N2 O1 Si2 (space group #36), silicon-site tin, charge -1, spin 1/2, about C1 symmetry, nucleus: Si with 1 O at 1.62 Å and 3 N at 1.72 to 1.75 Å, 3.02 Å from the atom with the most spin by DD-PBE0 on HSE06 geometries (remark: this charge is never the stable one; the isotropic part lacks core polarization) -> A_iso(²⁹Si) 12.5 MHz, anisotropic ²⁹Si hyperfine constant b (A∥ = a + 2b) -0.80 MHz
chlorinated monoclinic HfO2(-111), with 2.3 terminal Cl and 6.9 bridging Cl per nm², surface Hf atom (bonded to 4 O and 3 Cl; 2.1 Å below the surface's top heavy atom; one of 3 alike) by HSE06 ΔSCF on r2SCAN+rVV10 geometries (remark: its lab check passed, but had no case like this; its calibration, in a metal, may not carry over; less sure for a transition metal in a compound) -> hafnium 4f7/2 ionisation energy referred to the vacuum level and calibrated against one measured line 23.28 eV
amorphous Ga-Zn-O with Ga:Zn = 1:1, Ga atom (bonded to 4 O; 2.68 Å from the defect) at interstitial H (charge -1; as a hydroxyl; nearest metals Ga at 2.4 Å, Zn at 2.4 Å, Ga at 2.7 Å, Ga at 2.8 Å and Ga at 2.8 Å) by DFT-r2SCAN (remark: such values missed their lab check; a learned potential made the glass; metals trap two of the electrons, and in HSE06 such forms are almost never as stable as charge +1; includes a lasting rearrangement of the glass) -> ⁷¹Ga QCC (C_Q) 7.1 MHz, quadrupole asymmetry parameter η 0.35
gaseous Ru(CO)3(NCMe)⁻, doublet, anion of: (acetonitrile)tricarbonylruthenium by ωB97X-D3(BJ) -> energy of zero-point vibrations 1.911 eV
Br2 on clean CoSi2(111) with a Si-Co-Si trilayer termination, coverage 0.91 per nm², reacted: split into 2 × Br (on Co and Si), 1 Br-Br bond opened by RPBE (remark: not checked against measurements) -> reactive adsorption energy relative to the gas-phase molecule (negative = exothermic) -2.61 eV
the fcc Rh(111) / 7 atomic planes of bcc Ta(110) / fcc Rh(111) junction, listed from the bottom up, matched at 11:9:11 surface cells, strained by up to 0.4%, each crystal's close-packed rows turned from the last one's by 5° then 5°, the two leads aligned by DFT-r2SCAN (remark: this method missed its lab check; an idealized interface; it has moments that may be an artifact) -> Ta/upper Rh interface work of adhesion 5.59 J/m²
silver at the Σ9 (114)[1-10] symmetric tilt grain boundary in fcc copper, Cu substitutional site, 3.2 Å off the boundary plane, 1 solute/1.08 nm² by DFT-r2SCAN (remark: this method missed its lab check) -> segregation energy relative to a substitutional site in bulk Cu (negative = favorable segregation) 0.01 eV
P_Ti in C49-TiSi2(021) (Si termination, site depth 4.2 Å), axes a < c < b, P relaxes off the site by BEEF-vdW on rescaled rev-vdW-DF2 geometries (remark: the same calculation in rev-vdW-DF2 missed its lab check on pure metals; the real surface would probably be partly covered by its own adatoms) -> substitution energy of P for Ti (P referenced to gas-phase PH3 minus 3/2 H2, Ti to solid Ti) 3.99 eV
reaction Al(CH3CH(CH2)CH3)2(hfac)* → Al(CH3CH(CH2)CH3)2* + hfac* on Al-terminated θ-CuAl2(001), hfac: hexafluoroacetylacetonate by r2SCAN+rVV10//rev-vdW-DF2 (remark: this method puts whole depositions too far uphill; the surface itself rearranges) -> ΔrE for separately adsorbed species 0.35 eV
Si dangling bond (backed by three O) with added H near the interface of SiO2 on Si(001) (model 3), within non-crystalline SiO2, 3.6 Å from interface no. 2 by HISS (remark: one site in one model; a lower structure may be missing; the same calculation in HSE06 missed its lab check) -> energy released on binding a free H atom, with the defect in charge state 0 both before and after 4.30 eV, binding energy Eb with respect to a free H atom (EF at the Si VBM, Eb > 0 if bound) 4.03 eV, binding energy relative to an isolated H atom with the Fermi level at Si midgap (positive = bound) 4.30 eV, H binding energy with respect to the isolated atom, Fermi energy at the conduction-band edge of Si (positive if binding is favourable) 4.30 eV
low-density amorphous structure of InGaZnO4 at 5.24 grams per cubic centimetre, Zn atom (neighbours O at 1.91, 1.98 and 2.06 Å; nearest metal Ga at 2.83 Å; 2.35 Å from the defect) at an O vacancy holding one H (charge 0; as H on metal; the missing O was bonded to 2 In and 2 Zn; nearest metals In at 2.1 Å, Zn at 2.4 Å, In at 2.4 Å, Zn at 2.6 Å and Ga at 4.1 Å) by DFT-r2SCAN (remark: not checked against measurements; a learned potential made the glass; the isotropic part lacks core polarization; this form is never the stable one in HSE06) -> a_iso(⁶⁷Zn) 67.9 MHz, smallest-magnitude principal value of the ⁶⁷Zn hyperfine tensor 60.2 MHz, intermediate-magnitude principal value of the ⁶⁷Zn hyperfine tensor 64.5 MHz, principal ⁶⁷Zn HFCC (largest in magnitude) 78.9 MHz
antipolar orthorhombic (Pbca) ZrO2 with Si on 6.25% of the cation sites, with the dopants filling adjacent cation planes in turn, normal to the polar phase's c axis, Zr30Si2O64 periodic cell, no epitaxial constraint, relaxed lattice by r2SCAN+rVV10 -> effective coordination number of Si 4.4, mean bond length of silicon atoms 1.697 Å, effective coordination number of Zr 6.7, mean bond length of zirconium atoms 2.144 Å, effective coordination number of O 3.1, mean bond length of oxygen atoms 2.091 Å